Calculated properties

a (10-11)-oriented Sc2AsSe surface (P6_3/mmc, No. 194) (terminated by Sc over As and, on the other side, terminated by Se over Sc and As) was studied in r²SCAN, where its mean surface energy equals 1.05 J/m² and its mean tensile surface stress averaged over directions equals 0.7 N/m.
Within r²SCAN, a (0001)-oriented Y2Zr3Zn2 surface (R3m, No. 160) (terminated by half a layer of Zn over Y) is found to have a mean surface energy of 1.32 J/m² and a mean tensile surface stress averaged over directions of 0.9 N/m.
The (001) facet of Sr2GaTaO6 (strontium gallium tantalate) (I4/m, No. 87) (terminated by GaTaO4 over Sr2O2 and, on the other side, terminated by Sr2O2 over GaTaO4) was studied in r²SCAN, where its mean surface energy equals 1.33 J/m², its filled surface states above valence top equals 0.86 eV and its mean tensile surface stress averaged over directions equals 2.5 N/m.
Within r²SCAN, a (001)-oriented Ba2TbNbO6 surface (I4/m, No. 87) (terminated by O over 2 Ba and, on the other side, terminated by TbNbO4 over O) is found to have a mean surface energy of 1.07 J/m², a filled surface states above valence top of 0.74 eV and a mean tensile surface stress averaged over directions of 1.5 N/m.
Within r²SCAN, a (001)-oriented EuAuIn4 surface (Cmcm, No. 63) (terminated by In over In and EuAuIn and, on the other side, terminated by In over EuAuIn) is found to have a mean surface energy of 0.77 J/m² and a mean tensile surface stress averaged over directions of 0.8 N/m.
Within r²SCAN, the (110) surface of GdMg2 (Fd-3m) (ending in Mg over GdMg and, on the other side, ending in GdMg over Mg) is found to have a mean surface energy of 0.99 J/m² and a mean tensile surface stress averaged over directions of 0.3 N/m.
Within r²SCAN, a (01-1)-oriented AgRu2(P2O7)2 surface (P-1, No. 2) (terminated by O over Ag, P and O and, on the other side, terminated by O over P and O) is found to have a mean surface energy of 0.83 J/m² and a mean tensile surface stress averaged over directions of 0.2 N/m.
Within r²SCAN, a (100)-oriented antiperovskite Ti3InN surface (terminated by TiIn over Ti2N and, on the other side, terminated by Ti2N over TiIn) is found to have a mean surface energy of 1.77 J/m² and a mean tensile surface stress averaged over directions of 4.0 N/m.